r²SCAN+rVV10 gives a Pca2_1 ZrO2(111) ferroelectric capacitor with Cu(111) electrodes under short-circuit boundary conditions (6 cation planes thick, fcc Cu strained to fit the film, abrupt single-domain model, polarization counted from cubic fluorite) (remark: not checked against measurements; the electrode is strained by up to 5.3%) a P⊥(mid-film)/P⊥(bulk) of 94 %.
ωB97M-V//ωB97X-D3(BJ) predicts that O⁺ fragment ion production via e⁻ + O3 → O2 + O⁺ + 2e⁻ in the gas phase (parent molecule: ozone) (remark: the double hybrid and the other functionals disagree; spin-contaminated) has a thermochemical onset at 0 K of 14.48 eV.